Calculated properties

an O vacancy near the interface of SiO2 on Si(001) (model 2) (0.2 Å into the amorphous SiO2 from interface 1, at a site bonded to 2 Si) was studied in HSE06 (remark: one site in one model), where its net spin moment, q = +2 equals 0.00 μB and its d(Si–Si), shortest across the vacancy in the +2 charge state equals 4.95 Å.
Within HSE06, interstitial H near the interface of pseudomorphic Ge on Si(001) (2.7 Å into the Si from interface 1, bonded to 1 Ge + 1 Si at charge +1, bonded to 1 Si at charge -1) (remark: one site in one model; its depth differs with its charge) is found to have a net spin moment, q = +1 of 0.00 μB, a distance from the H atom to its nearest bonded neighbor, Si, in the +1 charge state of 1.554 Å and a Q(H) from IAO analysis, charge state +1 of -0.12 e.